CuAu-I ordered InGaAs2 in P-4m2, S on As's site, In and Ga in alternate (001) planes (the real alloy is mostly random), charge +1, atom: In with 3 As at 2.61 to 2.62 Å and 1 S at 2.66 Å, 2.7 Å from the defect | HSE06 ΔSCF on r2SCAN geometries (remark: such values missed their lab check, which had only other elements; one k-point can split like atoms by about 0.3 eV) | ΔEB(In 3d) relative to the perfect crystal: 0.58 eV
polar orthorhombic (Pca21) Hf0.5Zr0.5O2 with uncompensated vacancies on 3.12% of the O sites, stress-free, one quasi-random Hf16Zr16O62 cell | DFT-PBEsol (remark: not checked against measurements) | polycrystalline bulk modulus in the Hill approximation: 205 GPa | polycrystalline shear modulus in the Hill approximation: 105 GPa
Sc/F co-substituted polar orthorhombic Hf0.5Zr0.5O2, Sc at 6.25% of the cation sublattice and F at 3.12% of the anion sublattice, stress-free, one quasi-random Hf15Zr15Sc2O62F2 cell, single domain, axis 1 the long one and 3 along the polarization as counted from fluorite | DFT (LDA) (remark: not checked against measurements) | 33 component of the piezoelectric stress tensor e: -1.49 C/m2 | 31 component of the piezoelectric stress tensor e: -1.20 C/m2 | 32 component of the piezoelectric stress tensor e: -1.47 C/m2 | 15 component of the piezoelectric stress tensor e: -0.19 C/m2 | 24 component of the piezoelectric stress tensor e: 0.67 C/m2
zinc blende AlN with Zn on 12.5% of the cation sites and Ti on 12.5% of the cation sites, stress-free, one quasi-random Al36Zn6Ti6N48 cell | r2SCAN+rVV10 | average Bader charge per Al atom: 2.49 e | average Bader charge per Ti atom: 2.02 e | average Bader charge per Zn atom: 1.08 e | average Bader charge per N atom: -2.26 e
reaction Ti(N(CH3)2)2* + H* → Ti(N(CH3)2)* + HN(CH3)2* on Si-terminated C54-TiSi2(111) | r2SCAN+rVV10//rev-vdW-DF2 (remark: the same calculation in rev-vdW-DF2 missed its lab check; the saddle is only one stage's, and another may be higher; DFT didn't follow the whole path) | reaction barrier referenced to the separately adsorbed reactants: 1.07 eV
fourth transition state in the aqueous cleavage of the Si-O bond of Si(OH)F2-OH by F⁻, 3 further explicit waters, etchant at 1 mol/L, associative path; at this point: Si-O breaks | B3LYP-D4/C-PCM | Si–O distance to the leaving group: 2.467 angstrom | imaginary frequency magnitude: 94 cm-1
a-Ga-Zn-O (cation ratio Ga:Zn = 5:1), Ga atom (bonded to 4 O; 3.68 Å from the defect) at interstitial H (charge -1; as H on metal; nearest metals Ga at 1.5 Å, Ga at 2.0 Å, Ga at 3.2 Å, Zn at 3.3 Å and Ga at 3.6 Å) | HSE06 on r2SCAN geometries (remark: such values missed their lab check; a learned potential made the glass; usually not the lowest form at this charge; includes a lasting rearrangement of the glass) | ⁷¹Ga quadrupole coupling constant (C_Q): 23.2 MHz
zinc-blende SiGe in F-43m, vacancy of Ge next to interstitial F, an ordered alloy, in its lowest form at each charge | DFT-HSE06 (remark: the spin is unsure; it may have changed its form; a charge isn't stable at this strain; not checked against measurements) | defect level (-1/-2) above Ev with -2% biaxial strain in the (001) plane, in the energetically preferred orientation: 0.908 eV | defect level (-1/-2) above Ev with +2% biaxial strain in the (001) plane, in the energetically preferred orientation: 0.879 eV
H2O impurity (one molecule, intact or as two OH) in amorphous 3:2:1 In-Ga-Zn oxide, at a site beside a void where it rests at charge 0 as two hydroxyls, with O bonded to Ga at 1.96 Å, In at 2.11 Å, and O bonded to Ga at 2.01 Å, Zn at 2.15 Å, In at 2.28 Å | DFT-HSE06 (remark: a learned potential made the glass; not checked against measurements, and a related check on crystals missed; one site in one model) | E(2 OH) − E(intact molecule): -0.82 eV
methylated amorphous SiO2 (a model of SiOCH), with 2.8 Si-CH3 and 1.4 OH per nm², reaction O-H* + AlEt3 → O-AlEt2* + C2H6 (AlEt3 = triethylaluminium), 1.45 nm² cell, gas at 10 Pa | transition-state theory on rev-vdW-DF2//r2SCAN+rVV10 (remark: this method missed its lab check on sticking probabilities; one patch of a glass that a learned potential made; the slab may have a lower form) | Arrhenius activation energy of the surface reaction starting from the adsorbed state at 250 °C: 0.20 eV | lg(k/s⁻¹) for the reaction starting from the adsorbed state, 250 °C: 11.3 | log10(k_−1/s⁻¹) for the reverse step at 250 °C: -3.7 | log10 of the reactive uptake coefficient at 250 °C: -0.2
the gas-phase ion-pair formation e⁻ + CrF → Cr⁺ + F⁻ + e⁻ | PBE0-D3(BJ)//ωB97X-D3(BJ) (remark: not checked against measurements) | 0 K thermochemical threshold energy: 8.60 eV
reaction Ni(iPr-amd)2* → Ni(CH3CH(CH3)NC(CH3)NC(CH3)CH3)(iPr-amd)* + H* on Al/Ni-terminated NiAl(110), iPr-amd: N,N'-diisopropylacetamidinate | rev-vdW-DF2 (remark: this method puts whole depositions too far uphill) | surface reaction energy ΔE, each adsorbate in its own cell: -0.64 eV
amorphous InGaZnO4, O atom (neighbours Ga at 1.82 Å (which has 4 O), Zn at 1.95 Å (4 O), In at 2.12 Å (6 O); 3.06 Å from the defect) at an O vacancy holding one H (charge -1; as H on metal; the missing O was bonded to 1 In and 3 Ga; nearest metals Ga at 2.0 Å, Ga at 2.2 Å, Ga at 2.5 Å, In at 2.5 Å and In at 2.9 Å) | HSE06 ΔSCF on r2SCAN geometries (remark: not checked against measurements; a learned potential made the glass; metals trap two of the electrons, and in HSE06 such forms are almost never as stable as charge +1; without the cell's charged background, about 0.2 eV higher per unit of positive charge) | O 1s core-level shift (CLS) from the mean O binding energy in the pristine film: -0.33 eV
OH-terminated amorphous Al2O3 (7.2 OH nm⁻²), reaction Mo(PhEt)2 → Mo(PhEt)* + PhEt (Mo(PhEt)2 = bis(ethylbenzene)molybdenum), 2.22 nm² cell | r2SCAN+rVV10 (remark: this method missed its lab check on barriers; a lower path may exist; one patch of a glass that a learned potential made; other bonds change too; the saddle may be that of another motion; the slab has a lower form) | ΔE‡ (from the adsorbed state): 2.20 eV | transition-state energy relative to the separated reactants: 1.06 eV
isolated neutral Li–Sc diatomic system, lowest electronic state found, relative to the separate atoms | scalar-relativistic MP2 (remark: not checked against measurements) | V(r = 2.2 Å): 0.672 eV | V(r = 2.4 Å): 0.470 eV
the aqueous cleavage of the Si-O bond of SiF3-OSi(OH)3 (a cluster model of SiO2) by HCl, 3 further explicit waters, etchant at 1 mol/L, its parts already together, associative path | ωB97M-V/SMD//B3LYP-D4 (remark: this method missed its lab check) | Eel(reactant complex) − Eel(separated reactants): -46.6 kJ/mol | electronic energy of the first transition state relative to the separated reactants (Si-Cl forms and Si-O forms): 5.5 kJ/mol | first-intermediate (adduct) electronic energy relative to the free reactants: -19.7 kJ/mol | TS2 electronic energy (H transfer, vs. free reactants): -15.1 kJ/mol | electronic energy of the second intermediate (adduct) relative to the isolated reactants: -16.5 kJ/mol | ΔE(TS3, Si–O cleavage) relative to isolated reactants: 3.9 kJ/mol
the reaction Al(CH3CH(CH2)CH3)(EtCp)* → Al(EtCp)* + CH3CH(CH2)CH3* on Al/Co-terminated CoAl(110) | rev-vdW-DF2 (remark: this method missed its lab check; the program warned about an electronic state) | Ea from the adsorbed reactant: 0.90 eV
clean tungsten (110) surface, reaction [C5H4N]* + Mo(PhEt)2 → [C5H4N]Mo(PhEt)* + PhEt (Mo(PhEt)2 = bis(ethylbenzene)molybdenum) at a full inhibitor layer of pyridine (bound by pyridine → C5H4N* + ½ H2; 4.7 per nm²), less one molecule per cell,, 1.48 nm² cell, gas at 10 Pa | transition-state theory on optB88-vdW//r2SCAN+rVV10 (remark: not checked against measurements; from a constrained structure, not a true saddle; the top may be a constrained point on the way into the layer; with estimated vibrations) | lg(k/s⁻¹) for the reaction starting from the adsorbed state, 250 °C: -14.6
LuRu in Pm-3m, r2SCAN structure | LAK + Boltzmann transport with a constant mean free path (remark: not checked against measurements) | orbital contribution to the transverse MR ratio (3-axis avg., B·λ = 100 T·nm): 1.0 % | orbital contribution to the transverse MR ratio (3-axis avg., B·λ = 1000 T·nm): 21 % | longitudinal Lorentz-force magnetoresistance Δρ/ρ0 (three-axis mean, B × mean free path = 100 T nm): 0.46 % | longitudinal Lorentz-force magnetoresistance Δρ/ρ0 (three-axis mean, B × mean free path = 1000 T nm): 8.8 %
zincblende cadmium sulfide, Ti-for-Cd substitution | DD-RSH-CAM | shortest Ti–S separation, defect charge +2: 2.28 angstrom | Ti dopant offset from the lattice site at q = +2: 0.03 angstrom | shortest Ti–S separation, defect charge +1: 2.40 angstrom | Ti dopant offset from the lattice site at q = +1: 0.04 angstrom | shortest Ti–S separation, defect charge 0: 2.51 angstrom | Ti dopant offset from the lattice site at q = 0: 0.03 angstrom
amorphous Si3N4 (NH2: 4.3 nm⁻², NH: 4.3 nm⁻²), Hf atom (in Cl3Hf; bonded to 3 Cl, and to 3 N of the surface) of the adsorbed product of the step N-H* + HfCl4 → N-HfCl3* + HCl, coverage 0.86 per nm² | r2SCAN ΔSCF on r2SCAN+rVV10 geometries (remark: not checked against measurements; one small patch, and a learned potential made the glass; the surface is metastable, as it has a lower form; the product may have lower forms; less sure for a transition metal in a compound) | initial-state contribution to the Hf 4f7/2 core-level shift relative to Hf bonded to 4 Cl in gas-phase HfCl4: -2.18 eV
pyridine adsorbed on Ge(100)-(2×1), with one Cl on each dimer atom, coverage 0.78 per nm², intact | r2SCAN+rVV10 (remark: a bond of the surface opens) | d_min(N_ads-Ge_surf): 1.98 angstrom | largest-magnitude change in C-N bond length on adsorption (signed): 0.012 angstrom | largest Δd(C-C) on adsorption: -0.011 angstrom
SiH4 adsorbed on hydroxylated monoclinic HfO2(001) with 7.6 × 10¹⁴ bridging OH per cm², coverage 0.95 per nm², intact | RPBE-D3//r2SCAN+rVV10 (remark: not checked against measurements) | E_ads (negative for stable adsorption): -0.32 eV
Pca2₁ HfO2 with 6.25% Sn on the cation sites, (111) film at 0% biaxial strain, one quasi-random Hf30Sn2O64 cell, single domain, axis 1 the long one and 3 along the polarization as counted from fluorite | DFT (LDA) (remark: not checked against measurements) | elastic tensor component C11: 412 GPa | elastic tensor component C22: 414 GPa | elastic tensor component C33: 398 GPa | elastic tensor component C23: 138 GPa | elastic tensor component C13: 125 GPa | elastic tensor component C12: 166 GPa